Within DFT-PBEsol, high-temperature clinoenstatite (magnesium metasilicate) in C2/c, No. 15 is found to have a d_min(Mg–any atom) of 2.007 Å.